K2NaAs [P63/mmc] by r2SCAN → electronic permittivity by r2SCAN 6.15
Ga2Si2O7 [No. 15] by r2SCAN → electronic permittivity by r2SCAN 3.00
CaCd3O4 [No. 65] by r2SCAN → electronic permittivity by r2SCAN 5.02
LaCuO2 [No. 156] by r2SCAN → electronic permittivity by r2SCAN 5.34